First-principles data

benzaldehyde adsorbed on hydroxylated monoclinic ZrO2(-111), with 4.5 bridging OH per nm², non-dissociative adsorption, θ = 0.75 nm⁻²
functional: r²SCAN+rVV10
remark: a bond of the surface opens
deformation energy of the surface: 1.27 eV
deformation energy of the adsorbate: 1.45 eV
interaction energy of the deformed adsorbate and surface: -4.14 eV
nonlocal dispersion term of the adsorption energy: -0.53 eV